Simulation summary

Compound, Case, Method, Remark, Shortest F(adsorbate)-Si(surface) bond length [Å], Largest C-F bond length change upon adsorption [Å], Largest change in C-C bond length on adsorption [Å]
octafluorocyclobutane adsorbed on bare β-Si3N4(0001), "non-dissociative adsorption, θ = 0.67 nm⁻²", r2SCAN+rVV10, "the surface is metastable, as it has a lower form; at best metastable, as a reacted form is lower in r2SCAN+rVV10", 1.95, 0.088, 0.010